Calculated properties

| formula | system | functional | remark | result |
|---|---|---|---|---|
| gaseous InHEt2 | name: diethylhydridoindium | binary-encounter-Bethe (BEB) theory on Hartree-Fock orbitals with an ωB97M-V threshold | this method missed its lab check | peak total electron-impact ionization cross section 15.9 Å² |
| Ga and Gd co-doped wurtzite AlN (12.5% and 12.5% of cation sites, respectively) | stress-free, one quasi-random Al36Ga6Gd6N48 cell, uniform polarization reversal through the layered hexagonal structure | DFT (r2SCAN) | not checked against measurements | switching barrier 275.2 meV per formula unit; energy of the reversed state relative to the start, with the dopants left in place -1.2 meV per formula unit |
| H-terminated Si(111) (one H per surface Si atom) | one impact of a neutral 25 eV Ar atom, incident along the normal, on a line that passes 1.72 Å from H 1.5 Å above the top and 1.72 Å from Si at the top, slab at 0 K | r2SCAN+rVV10 on r2SCAN geometries | not checked against measurements; a longer run might end differently; one trajectory, not a mean | lasting energy change (of the relaxed slab holding the Ar and whatever left it, at rest, over the untouched slab and the free projectile) 6.79 eV |
| gaseous BMe(NH3) | name: ammine(methyl)boron | binary-encounter-Bethe (BEB) theory on G0W0 levels//ωB97X-D3(BJ) | not checked against measurements | total electron-impact ionization cross section at 8 eV 0.821 Å²; total electron-impact ionization cross section at 10 eV 1.69 Å²; total electron-impact ionization cross section at 12 eV 2.37 Å²; total electron-impact ionization cross section at 15 eV 3.47 Å²; total electron-impact ionization cross section at 20 eV 5.33 Å²; total electron-impact ionization cross section at 30 eV 7.97 Å² |